Computed values

| crystal | symmetry | case | lab value | theory | result |
|---|---|---|---|---|---|
| MgFe4Ag3O8 | C2/m, #12 | - | - | PBE+U | length of lattice vector a 10.83 Å; length of lattice vector b 6.210 Å; c lattice constant 6.660 Å; conventional-cell β 124.5 ° |
| Co15Al4 | P4/mmm, #123 | (001) in-plane biaxial strain of -1% | - | PBEsol | length of lattice vector a 3.510 Å; c lattice constant 17.27 Å; theoretical density 7.743 g/cm^3; mean nearest-neighbour (NN) spacing 2.436 Å; d_min(Al–first shell) 2.482 Å; d_max from Al to its first coordination shell 2.516 Å |
| CsCl-type ruthenium monosilicide | Pm-3m, #221 | - | a = 2.909 Å (CsCl type), density 8.5 g/cm³ (β, B2) | PBEsol | length of lattice vector a 2.915 Å; theoretical density 8.660 g/cm^3; mean nearest-neighbour (NN) spacing 2.524 Å; d_min(Si–first shell) 2.524 Å; d_max from Si to its first coordination shell 2.524 Å |
| In4Se3S | P3m1, #156 | (0001) in-plane biaxial strain of -2.4% | - | PBE+D3(BJ) | length of lattice vector a 3.903 Å; c lattice constant 16.78 Å; theoretical density 5.463 g/cm^3; mean nearest-neighbour (NN) spacing 2.609 Å; d_min(Se–first shell) 2.630 Å; d_max from Se to its first coordination shell 2.633 Å |